r²SCAN+U gives NiGeO3 (R-3) (remark: without scattering by spins) a lattice thermal conductivity along the a axis at 300 K from the Boltzmann transport equation with r2SCAN+U of 18.79 W/(m K), a r2SCAN+U phonon thermal conductivity in the b direction at 300 K from the Boltzmann transport equation of 18.79 W/(m K), a phonon thermal conductivity in the c direction at 300 K from the BTE with r2SCAN+U force constants of 16.64 W/(m K), a r2SCAN+U Boltzmann-transport lattice thermal conductivity κl along the highest-κ direction at 300 K of 18.79 W/(m K) and a r2SCAN+U BTE mean phonon thermal conductivity at 300 K neglecting phonon-isotope scattering of 18.51 W/(m K).
self-consistent phonons (a learned potential corrected by r²SCAN+rVV10, on DFT's structure as the potential relaxed it when warm) gives monoclinic SiSeS (P21/c) (temperature: 20) a lowest static mode wavenumber in the superlattice at 20 K from SCPH using an r2SCAN-corrected machine-learned force field of 19 cm⁻¹, a static ω of the softest cell-doubling phonon (T = 20 K, SCPH, r²SCAN-corrected ML potential) of 19 cm⁻¹, a static SCPH frequency of the lowest zone-center optical mode at 20 K using an r2SCAN-corrected MLIP of 59 cm⁻¹, a σ^A (20 K, SCPH, r²SCAN-corrected MLIP, incl. zero-point motion) of 0.144, an equilibrium volume at 20 K (SCPH, r2SCAN-corrected MLIP) of 25.09 Å³ per atom and a vibrational free energy F_vib at T = 20 K (SCPH, r²SCAN-corrected ML potential) of 48.5 meV/atom.
a calculation of effective masses (r²SCAN on HSE06's structure, without spin-orbit coupling) predicts that hexagonal Al4SiC4 (P63mc) has a conduction-band density of states effective mass of 0.77 m_e, a m*_DOS,h of 5.26 m_e, a ⟨mh*⟩ of 2.43 m_e, a closest approach in energy of the next band to the lowest conduction band in the vicinity of the CBM of 0.09 eV, a lightest principal electron mass of 0.30 m_e and a heaviest principal electron mass of 0.50 m_e.
r2SCAN gives monoclinic Pt2Ac5O12(10-1) (C2/m) a surface energy of 0.93 J/m^2.